Calculations on Ce(NH₃)(OH)(H₂O)₇³⁺ (aq) (capped square antiprismatic, singlet) with B3LYP-D4/C-PCM with no outer waters yield a highest harmonic wavenumber of 3831 cm-1. Calculations on [Cu(C₃H₁₀N₂)(H₂O)]⁺ in aqueous solution (distorted trigonal planar, singlet, ligand bound by 2 amine N; ligand, in any protonation state: 1,3-diaminopropane) with B3LYP-D4/C-PCM with no outer waters yield a highest harmonic wavenumber of 3829 cm-1. With B3LYP-D4/C-PCM with no outer waters, we obtain for [VOF₂(H₂O)₃]⁺ in aqueous solution (distorted octahedral, S = 0) a highest harmonic wavenumber of 3823 cm-1. With B3LYP-D4/C-PCM with no outer waters, we obtain for aqueous [Pb(C3H2O4)(H2O)3] (distorted seesaw, singlet, ligand bound by 1 carboxyl O; ligand, in any protonation state: malonate) a highest harmonic wavenumber of 3800 cm-1. With B3LYP-D4/C-PCM with no outer waters, we obtain for [SnF₃(OH)(H₂O)₂] in water (octahedral structure, 2S + 1 = 1) a highest harmonic wavenumber of 3781 cm-1. Calculations on [Zn(OH)(H₂O)₅]⁺ in aqueous solution (octahedral structure, 2S + 1 = 1) with B3LYP-D4/C-PCM with no outer waters yield a highest harmonic wavenumber of 3832 cm-1. Calculations on the TeO₂F₂(OH)₂²⁻ ion in water solution (octahedral structure, 2S + 1 = 1) with B3LYP-D4/C-PCM with no outer waters yield a highest harmonic wavenumber of 3748 cm-1. Calculations on IrCl(H₂O)₅³⁺ (aq) (octahedral coordination, spin doublet) with B3LYP-D4/C-PCM with no outer waters yield a highest harmonic wavenumber of 3730 cm-1.